{"formula": "the gas-phase ion-pair formation e⁻ + CoCl2(py) → CoCl2⁻ + pyridine⁺ + e⁻", "case": "py: pyridine", "xc": "ωB97M-V//ωB97X-D3(BJ)", "remark": "not checked against measurements", "thermochemical threshold energy at 0 K [eV]": 7.88}
{"formula": "gas-phase negative ion production via e⁻ + CH₃CF=CH₂ → CH₃CFCH + H⁻", "case": "parent molecule: 2-fluoropropene", "xc": "B2GP-PLYP-D3(BJ)//ωB97X-D3(BJ)", "remark": "not checked against measurements", "thermochemical threshold energy at 0 K [eV]": 4.34}
{"formula": "the gas-phase dissociative ionization e⁻ + SnH(NH2)3 → Sn(NH2)3 + H⁺ + 2 e⁻", "xc": "CCSD(T)//ωB97X-D3(BJ)", "remark": "not checked against measurements", "thermochemical threshold energy at 0 K [eV]": 16.63}
{"formula": "gas-phase dissociative ionization e⁻ + BH2(tBu) → BH2 + tBu⁺ + 2 e⁻", "xc": "ωB97M-V//ωB97X-D3(BJ)", "remark": "not checked against measurements", "thermochemical threshold energy at 0 K [eV]": 10.73}
{"formula": "the gas-phase dissociative electron attachment e⁻ + AcOEt → OAc⁻ + C2H5", "case": "parent molecule: ethyl acetate", "xc": "ωB97M-V//ωB97X-D3(BJ)", "remark": "not checked against measurements", "thermochemical threshold energy at 0 K [eV]": 0.60}
{"formula": "gas-phase dissociative electron attachment e⁻ + Si(NH2)(NMe2)3 → Si(NMe2)3⁻ + NH2", "xc": "PBE0-D3(BJ)//ωB97X-D3(BJ)", "remark": "not checked against measurements", "thermochemical threshold energy at 0 K [eV]": 3.64}
{"formula": "gas-phase ion-pair formation e⁻ + Ir(CO)(CNMe) → Ir(CNMe)⁻ + CO⁺ + e⁻", "case": "CNMe: methyl isocyanide", "xc": "B2GP-PLYP-D3(BJ)//ωB97X-D3(BJ)", "remark": "not checked against measurements; includes a large, rough spin-orbit shift", "thermochemical threshold energy at 0 K [eV]": 15.27}
{"formula": "gas-phase ion-pair formation e⁻ + SiMe3(nPr) → SiMe2(nPr)⁺ + CH3⁻ + e⁻", "xc": "CCSD(T)//ωB97X-D3(BJ)", "remark": "not checked against measurements", "thermochemical threshold energy at 0 K [eV]": 9.97}
{"formula": "gas-phase negative ion formation via e⁻ + WH₂Cl₃ → WHCl₃ + H⁻", "xc": "ωB97M-V//ωB97X-D3(BJ)", "remark": "not checked against measurements; a structure keeps a stray imaginary mode", "thermochemical threshold energy at 0 K [eV]": 1.36}
{"formula": "gas-phase electron-impact dissociative ionization HNO₃ + e⁻ → O⁺ + HONO + 2e⁻", "case": "parent molecule: nitric acid", "xc": "PBE0-D3(BJ)//ωB97X-D3(BJ)", "thermochemical threshold energy at 0 K [eV]": 17.18}
{"formula": "gas-phase dissociative ionization e⁻ + In(NEtMe)3 → In(NEtMe)2 + NEtMe⁺ (rearranged) + 2 e⁻", "xc": "r²SCAN-D4//ωB97X-D3(BJ)", "remark": "not checked against measurements", "thermochemical threshold energy at 0 K [eV]": 7.28}
{"formula": "gas-phase dissociative ionization e⁻ + SnCl3(OPh) → SnCl3⁺ + OPh + 2 e⁻", "xc": "PBE0-D3(BJ)//ωB97X-D3(BJ)", "remark": "not checked against measurements", "thermochemical threshold energy at 0 K [eV]": 10.87}
{"formula": "gas-phase EI fragmentation VH₃ + e⁻ → [VH₂]⁺ (rearrangement ion) + H + 2e⁻", "xc": "r²SCAN-D4//ωB97X-D3(BJ)", "remark": "not checked against measurements", "thermochemical threshold energy at 0 K [eV]": 9.25}
{"formula": "the gas-phase dissociative electron attachment e⁻ + iPrNH2 → (CH3)2CNH2 + H⁻", "case": "parent molecule: isopropylamine", "xc": "ωB97M-V//ωB97X-D3(BJ)", "remark": "not checked against measurements", "thermochemical threshold energy at 0 K [eV]": 3.03}
{"formula": "neutral loss of AsH₃ on electron ionization of gaseous InCl₂(AsH₃) (products: InCl₂⁺ + AsH₃ + 2 e⁻)", "xc": "PBE0-D3(BJ)//ωB97X-D3(BJ)", "remark": "not checked against measurements", "thermochemical threshold energy at 0 K [eV]": 8.53}
{"formula": "gas-phase ion-pair formation e⁻ + tBuBr → CH3CBrCH3⁺ + CH3⁻ + e⁻", "case": "parent molecule: tert-butyl bromide", "xc": "r²SCAN-D4//ωB97X-D3(BJ)", "remark": "not checked against measurements", "thermochemical threshold energy at 0 K [eV]": 10.65}
{"formula": "HfOCl⁺ formation from gas-phase HfOCl₂ (e⁻ + HfOCl₂ → HfOCl⁺ + Cl + 2e⁻)", "xc": "CCSD(T)//ωB97X-D3(BJ)", "remark": "not checked against measurements", "thermochemical threshold energy at 0 K [eV]": 12.58}
{"formula": "reaction NF₂Cl(g) + e⁻ → NF₂⁺(g) + Cl⁻(g) + e⁻", "xc": "ωB97M-V//ωB97X-D3(BJ)", "remark": "not checked against measurements", "thermochemical threshold energy at 0 K [eV]": 9.44}
{"formula": "gas-phase dissociative ionization e⁻ + dioxane → C4H7O2⁺ (SMILES [CH]1COCCO1) + H + 2 e⁻", "case": "parent molecule: 1,4-dioxane", "xc": "ωB97M-V//ωB97X-D3(BJ)", "thermochemical threshold energy at 0 K [eV]": 10.44}
{"formula": "reaction HfCl(g) + e⁻ → Hf⁺(g) + Cl⁻(g) + e⁻", "xc": "PBE0-D3(BJ)//ωB97X-D3(BJ)", "remark": "not checked against measurements; includes a large, rough spin-orbit shift; an atom's spin-orbit lowering may be too small", "thermochemical threshold energy at 0 K [eV]": 8.10}
{"formula": "BCl₂(PH₃)⁺ formation from gas-phase BCl₃(PH₃) (e⁻ + BCl₃(PH₃) → BCl₂(PH₃)⁺ + Cl + 2e⁻)", "xc": "r²SCAN-D4//ωB97X-D3(BJ)", "remark": "not checked against measurements", "thermochemical threshold energy at 0 K [eV]": 10.57}
{"formula": "gas-phase electron-impact dissociative ionization HfH₃Cl + e⁻ → H⁺ + HfH₂Cl + 2e⁻", "xc": "ωB97M-V//ωB97X-D3(BJ)", "remark": "not checked against measurements", "thermochemical threshold energy at 0 K [eV]": 16.82}
{"formula": "polar dissociation of an isolated WO(NH₂) molecule to WO⁺ and NH₂⁻ by electron impact", "xc": "PBE0-D3(BJ)//ωB97X-D3(BJ)", "remark": "not checked against measurements", "thermochemical threshold energy at 0 K [eV]": 11.29}
{"formula": "gas-phase electron-impact dissociative ionization AsOBr₃ + e⁻ → O⁺ + AsBr₃ + 2e⁻", "xc": "PBE0-D3(BJ)//ωB97X-D3(BJ)", "remark": "not checked against measurements", "thermochemical threshold energy at 0 K [eV]": 16.75}
{"formula": "the gas-phase ion-pair formation e⁻ + AlClBr2 → AlBr2⁺ + Cl⁻ + e⁻", "xc": "CCSD(T)//ωB97X-D3(BJ)", "remark": "not checked against measurements", "thermochemical threshold energy at 0 K [eV]": 8.93}
{"formula": "gas-phase electron-impact dissociative ionization HO₂ + e⁻ → O⁺ + OH + 2e⁻", "case": "parent molecule: hydroperoxyl radical", "xc": "ωB97M-V//ωB97X-D3(BJ)", "remark": "not checked against measurements; unsure, as CCSD(T) disagrees", "thermochemical threshold energy at 0 K [eV]": 16.66}
{"formula": "the gas-phase dissociative ionization e⁻ + Si(O)H2 → SiH2 + O⁺ + 2 e⁻", "xc": "ωB97M-V//ωB97X-D3(BJ)", "remark": "not checked against measurements", "thermochemical threshold energy at 0 K [eV]": 19.98}
{"formula": "reaction CF₃SO₃H(g) + e⁻ → CF₂SO₂OH⁺(g) + F⁻(g) + e⁻", "case": "parent molecule: trifluoromethanesulfonic acid", "xc": "CCSD(T)//ωB97X-D3(BJ)", "remark": "not checked against measurements", "thermochemical threshold energy at 0 K [eV]": 10.89}
{"formula": "gas-phase dissociative electron attachment e⁻ + AlMe2(OiPr) → AlMe(OiPr)⁻ + CH3", "xc": "PBE0-D3(BJ)//ωB97X-D3(BJ)", "remark": "not checked against measurements", "thermochemical threshold energy at 0 K [eV]": 2.34}
{"formula": "gas-phase ion-pair formation e⁻ + MoCpH(CO)2 → MoCpH(CO)⁻ + CO⁺ + e⁻", "xc": "ωB97M-V//ωB97X-D3(BJ)", "remark": "not checked against measurements; a ground state's spin is unsure", "thermochemical threshold energy at 0 K [eV]": 14.85}
{"formula": "gas-phase dissociative ionization e⁻ + Ru(acac)2(CO) → Ru(acac)(CO)⁺ + acac + 2 e⁻", "case": "acac: acetylacetonato", "xc": "PBE0-D3(BJ)//ωB97X-D3(BJ)", "remark": "not checked against measurements", "thermochemical threshold energy at 0 K [eV]": 10.85}
{"formula": "gas-phase dissociative electron attachment e⁻ + Mo(iPrCp)2H → Mo(iPrCp)H⁻ + iPrCp", "xc": "B2GP-PLYP-D3(BJ)//ωB97X-D3(BJ)", "remark": "not checked against measurements; a ground state's spin is unsure", "thermochemical threshold energy at 0 K [eV]": 4.61}